Calculations on In on the Pb site (next to 6 Se) in MgPb5S2Se4 [P-1] (1 in 20) with GGA-PBEsol yield a lattice constant a of 4.191 Å, a lattice constant b of 8.421 Å, a lattice constant c of 9.417 Å, a mean distance from the doped site to its 6 nearest neighbours of 2.995 Å and a change in volume per atom of -0.533 %.

Calculations on Ca2TeO5 [C2/c] with r²SCAN yield a lattice constant a of 11.07 Å, a lattice constant b of 5.436 Å and a lattice constant c of 7.503 Å.

Calculations on the Sr2CuFeO3S(100) surface [P4/nmm] (5.8 Å film) with HSE (remark: doubtful) yield an electron affinity of 2.70 eV.

With rev-vdW-DF2, we obtain for vysotskite (PdS) a calculated gap between filled and empty levels of 0.022 eV.

With PET-OMAD-S+D3(BJ) (machine-learned potential), we obtain for Bi2Sb2S3Te3 [Pm] a bulk modulus of 38 GPa.

Calculations on Sb on the Se site in Ni3Se4O10Cl2 [C2/m] (1 in 8) with GGA-PBEsol (remark: not the ground state) yield a net spin moment of the cell of 11 μB and a largest spin moment on one atom of 1.511 μB.

Calculations on Ga on the Al site (6-fold site) in brownmillerite Ca2Al2O5 (1 in 8) with r²SCAN yield a substitution energy of 3.13 eV.

With r²SCAN, we obtain for a neutral Pt antisite on the Bi site (next to 1 Bi and 3 Pd) in PtPd3Bi8 [R-3] (24-atom cell) a density of states within about 0.4 eV of the Fermi level of 0.465 states/eV per atom.

With GGA-PBEsol, we obtain for the (010) surface of ScAlGe [Cmcm] (19.6 Å film) a surface energy of 1.40 J/m2.

Calculations on Sc2PAsO8 [Cmmm] with r²SCAN yield a volume of 10.1 Å³/atom.

With HSE, we obtain for MgTl2SiTe4 [I-42m] a calculated smallest direct gap of 1.154 eV and a hole mass (harmonic mean over directions) of 0.504 m_e.

Calculations on a neutral Bi antisite on the Tl site (site 1 of 2) in YTl2BiS4 [P2/m] (32-atom cell) with HSE yield a calculated widest gap near the Fermi level of 0.815 eV and a calculated gap between filled and empty levels of 0.000 eV.